DFT results

We ran r²SCAN+rVV10 shifted to the HSE06 gap on C14H19N3 (P2_1, No. 4) and found that its direct absorption edge (α = 1 μm⁻¹) is 4.69 eV, its theoretical absorption onset relative to the band gap is 0.39 eV, its direct absorption edge (α = 10 μm⁻¹) is 5.77 eV, its 589 nm absorption coefficient due to k-conserving transitions is 0.00 per μm and its ideal solar conversion efficiency of a 0.5 micron thick PV cell without phonon-assisted absorption is 0.0 %.
We ran r2SCAN on KC2O2N5 (P-1, No. 2) and found that its mean Bader charge on potassium atoms is 0.89 e, its mean Bader charge on carbon atoms is 0.80 e, its mean Bader charge on oxygen atoms is -0.54 e and its mean Bader charge on nitrogen atoms is -0.28 e.
When Sb3AsTe3 (R-3m, No. 166) is calculated with r²SCAN+rVV10 (remark: metallic, and in good metals electrons carry most of the heat), the bulk-to-shear modulus ratio is 1.64, the v_l is 3.20 km s⁻¹, the transverse wave speed c_T is 1.86 km s⁻¹, the mean sound velocity v_m is 2.06 km s⁻¹, the Debye characteristic temperature is 196 K and the minimum lattice thermal conductivity κ_min is 0.39 W/m-K.
We ran r2SCAN on GaPtY2 (P4/mmm, No. 123) and found that its Y 4d projected DOS at the Fermi level (states/eV per Y atom) is 0.44, its Pt 5d projected DOS at the Fermi level (states/eV per Pt atom) is 0.20, its Ga 4s projected DOS at the Fermi level (states/eV per Ga atom) is 0.041 and its Ga 4p projected DOS at the Fermi level (states/eV per Ga atom) is 0.36.
We ran r2SCAN on Zn2Ni4Ca3 (C2/m, No. 12) and found that its unscreened free-electron (Drude) plasma energy is 4.02 eV, its minimum principal-axis bare plasma energy ħω_p,min is 3.16 eV, its lowest bulk plasmon energy is 7.74 eV, its plasmonic figure of merit −ε′/ε″ at 633 nm is 0.36, its opaque-surface solar absorptance α_sol is 40 % and its visible transmittance T_vis at a film thickness of 10 nm is 32 %.
We ran r2SCAN on Ni9Mn2Cr (P4/mmm, No. 123) and found that its g(E_F) is 0.56 per eV per atom.
We ran r²SCAN shifted to the HSE06 gap on SrGaCmO4 (I4mm, No. 107) and found that its RI at 589 nm (polarization ⊥ c) is 2.03 and its refractive index along the c axis at 589 nm is 2.06.
We ran r2SCAN on Ga2SrBa (P4/mmm, No. 123) and found that its theoretical VBM–CBM gap is 0.0 eV.